First-principles data

Calculations on Ni₆TiSi₂Ge₂ in Amm2 with r2SCAN yield a mean distance from Si to its 6 nearest neighbours of 2.299 Å. With PBEsol, we obtain for Zn₄SiGe₃O₁₂ in P1̄ a mean distance from Si to its 6 nearest neighbours of 1.820 Å. With r2SCAN, we obtain for Hf8Au2SiGeC4 in Imm2 a mean distance from Si to its 6 nearest neighbours of 2.816 Å. Calculations on Ti₅SiCN₃ in Imm2 with PBEsol yield a mean distance from Si to its 6 nearest neighbours of 2.369 Å.